DFT results

According to r²SCAN, trigonal Al2Ga2P3As (P3m1) has a median energy of the optical transitions of 4.967 eV.
At the rev-vdW-DF2 level, tetragonal Bi4Ge3O12 (I4/mmm) (uniaxial [110] strain of +4.5%) shows a median energy of the optical transitions of 6.022 eV, an energy relative to the unstrained cell of 14.53 meV/atom and a uniaxial stress, positive in tension of 8.461 GPa.